- MgHfZn(1 0 0) surface [P4/nmm, #129], t_film = 4.8 Å: HSE06 hybrid DFT (remark: doubtful: it includes the strain energy of another functional's geometry) surface energy 1.39 J/m2
- silver antimony telluride(0 1 0) surface [C2/m, #12], t_film = 4.3 Å: PET-OMat-S (machine-learned potential) surface energy 0.14 J/m2
- La2InGa(1 1 0) surface [Fm-3m, #225], t_film = 10.8 Å: r2SCAN meta-GGA surface energy 0.85 J/m2
- MgAl2GeO6(1 1 0) surface [C2/c, #15], t_film = 12.5 Å: HISS (remark: doubtful: it includes the strain energy of another functional's geometry) surface energy 1.08 J/m2
- K2S2O5 [P21/m], (010) surface, 9.2 Å film: HSE06 hybrid DFT surface energy 0.27 J/m2
- SrAgIn2 [R-3m], (11-20) surface, 4.7 Å film: r2SCAN meta-GGA surface energy 0.69 J/m2
- In5Ge(0 1 0) surface [Cmmm, #65], t_film = 8.2 Å: HSE03 (remark: doubtful: it includes the strain energy of another functional's geometry) surface energy 0.28 J/m2
- TiTaW2(1 1 0) surface [F-43m, #216], t_film = 11.2 Å: N12 (remark: doubtful: it includes the strain energy of another functional's geometry) surface energy 2.82 J/m2
- K2CdO2(0 1 0) surface [Pbcn, #60], t_film = 12.3 Å: r2SCAN+D3(BJ)-ATM surface energy 0.75 J/m2
- W2IrRh(1 0 0) surface [I4/mmm, #139], t_film = 3.9 Å: HSEsol (remark: doubtful: it includes the strain energy of another functional's geometry) surface energy 3.56 J/m2
- SrMg3La2(1 1 0) surface [P4/mmm, #123], t_film = 8.4 Å: MACE-MPA-0 (machine-learned potential) surface energy 0.58 J/m2
- La2Pd6Sn(10-11) surface [P-3m1, #164], t_film = 15.4 Å: PET-OMAD-S (machine-learned potential) surface energy 1.19 J/m2
- NiAlNO [P4/nmm], (101) surface, 9.4 Å film: DFT (PBEsol) surface energy 0.73 J/m2
- ScHfAg4(1 0 1) surface [P4/mmm, #123], t_film = 13.0 Å: MS1 (remark: doubtful: it includes the strain energy of another functional's geometry) surface energy 1.78 J/m2
- MgHgS2(11-20) surface [R-3m, #166], t_film = 5.9 Å: DFT (PBEsol) surface energy 0.37 J/m2
- V2GaC(11-20) surface [P63/mmc, #194], t_film = 4.4 Å: DFT-LDA (remark: doubtful: it includes the strain energy of another functional's geometry) surface energy 2.88 J/m2
- CuHgSI(0 1 0) surface [Pna21, #33], t_film = 8.3 Å: r2SCAN meta-GGA surface energy 0.26 J/m2
- Zr2TiIr2In3(0 1 0) surface [Amm2, #38], t_film = 6.4 Å: DFT-LDA (remark: doubtful: it includes the strain energy of another functional's geometry) surface energy 2.31 J/m2
- Mg2AuSn(1 1 0) surface [P4/mmm, #123], t_film = 13.8 Å: DFT (PBEsol) surface energy 0.78 J/m2
- Nb2W6Mo3(1 1 0) surface [C2/m, #12], t_film = 8.8 Å: HSE06 hybrid DFT (remark: doubtful: it includes the strain energy of another functional's geometry) surface energy 3.56 J/m2
- Nb5Mo4Fe(1 0 1) surface [P4/mmm, #123], t_film = 9.3 Å: HSE06 hybrid DFT (remark: doubtful: it includes the strain energy of another functional's geometry) surface energy 3.26 J/m2
- NbCrTe5(0 0 1) surface [P21/m, #11], t_film = 20.1 Å: r2SCAN meta-GGA (remark: doubtful: it includes the strain energy of another functional's geometry) surface energy 0.37 J/m2
- BaPdIn(0 0 1) surface [C2/m, #12], t_film = 11.4 Å: PET-OMat-S (machine-learned potential) surface energy 0.30 J/m2
- NiCu(0 0 1) surface [I41/amd, #141], t_film = 15.7 Å: EAM (force field) surface energy 2.70 J/m2